PBEsol predicts that Tm3O4F [No. 166] (remark: 4f moments left out) has a net magnetization of 0.00 μ_B/atom.
r2SCAN predicts that IrSi2 [No. 225] has an E_f of -0.53 eV/atom.
HSEsol gives LaZn3Sb3 [No. 148] an E_f of -0.49 eV/atom.
PBEsol gives a (10-13) slab of Nb4As3Se [No. 187] a surface energy γ of 1.92 J m⁻².
HSE06 gives Rb2InAlSn4 [No. 4] a calculated direct gap Eg^dir of 1.03 eV.
r2SCAN+rVV10 gives alpha-GeTe [R3m] a volumetric mass density of 6.11 g cm⁻³ and an energy of cohesion of 3.32 eV/atom. Experiment gives it a density of 6.14 g/cm³ and a cohesive energy of 3.05 eV per atom (heats of formation).
r2SCAN gives Na5Cd12In12 [No. 217] a shear modulus of elasticity of 15 GPa and a Young's modulus of 41 GPa.
r2SCAN gives Hf2CN [R-3m] a bulk modulus of 264 GPa.
r2SCAN gives CdPd15Pt18Se30 [No. 215] a volume of 19.4 Å3/atom.
r2SCAN, intrinsic part, bands filled at 300 K predicts that ThPbSb [P4/nmm] has a spin Hall conductivity (r2SCAN) of -47 ħ/e S/cm and an unconventional spin Hall conductivity (r²SCAN, spin polarisation along the spin flow) of 195 ħ/e S/cm.
an optimally tuned hybrid (PBE-based) gives rubidium bismuth molybdate [No. 164] a tuned short-range Fock exchange fraction α of 23.2 % and a quadratic spread of the Wannier function used to tune the functional of 1.16 Å².
r2SCAN gives Ti6ON [No. 163] a shear modulus of elasticity of 102 GPa and a Young's modulus of 255 GPa.